Calculations on NbTiAg2S4 in P21/m, monoclinic with r2SCAN+rVV10 yield a ρ_calc of 5.21 g/cc, a formation energy with respect to competing phases of 81 meV atom⁻¹, an atomisation energy per atom of 4.75 eV atom⁻¹ and a density of states at the Fermi level of 0.21 per eV per atom. With DFT-r2SCAN, we obtain for Cu2RhSc in P2/m, monoclinic a formation energy from the elements of -0.49 eV atom⁻¹. With DFT-r2SCAN, we obtain for Al3SrB in Amm2, orthorhombic a volume per atom of 19.6 Å³/atom. With r2SCAN+rVV10, we obtain for Y3CaNa3Te7 in R3m, rhombohedral a formation energy from the elements of -1.60 eV atom⁻¹.